Simulation summary

We ran DFT-PBEsol on Mn2ZrGeO6 (R3) and found that its electron effective mass m* is 1.30 m₀.
We ran SCAN on a sheet of AuCl (+0.5% biaxial strain in its plane) (remark: doubtful: the differences between the cells may be largely numerical noise or rounding) and found that its electron effective mass m* is 3.06 m₀.
When KBiTi$_{2}$O$_{6}$ (P4/mmm) is calculated with DFT-PBEsol (remark: doubtful), the electron effective mass m* is 0.69 m₀.
When GeS2 (Ibam) (+2.4% biaxial strain in the (001) plane, other dimensions held) is calculated with rVV10, the electron effective mass m* is 0.65 m₀.